Si, complex of a substitutional B impurity and a substitutional N impurity, charge -1, spin 1/2, about C3v symmetry, nucleus: Si with 4 Si at 2.36 to 2.38 Å, 3.78 Å from the atom with the most spin, mean of 6 alike
functional: PBEsol on HSE06 geometries
remark: sensitive to the k-mesh; the isotropic part lacks core polarization
²⁹Si a_iso: -6.63 MHz
A_dip(²⁹Si) (A∥ = A_iso + 2A_dip): -0.90 MHz